Calculated properties

1. cubic nickel(II) orthosilicate (Ni$_2$SiO$_4$) [Fd$\bar{3}$m], no spin: r²SCAN (remark: doubtful: it includes the strain energy of another functional's geometry) energy relative to the ferromagnetic start 1620 meV per Ni atom
2. cubic CdNi$_2$O$_4$ [Fd$\bar{3}$m], spins alternating (001) planes: WC (remark: doubtful: it includes the strain energy of another functional's geometry) energy relative to the ferromagnetic start 5.53 meV per Ni atom
3. fcc nickel, no spin: LDA energy relative to the ferromagnetic start 39.86 meV per Ni atom
4. orthorhombic Pd$_2$Ni$_3$ [Immm], no spin: WC (remark: doubtful: it includes the strain energy of another functional's geometry) energy relative to the ferromagnetic start 19.22 meV per Ni atom